According to r²SCAN+rVV10 and r²SCAN, alpha-cesium antimony chloride in P-3m1, trigonal has a polaron mass for holes of 3.5 mₑ.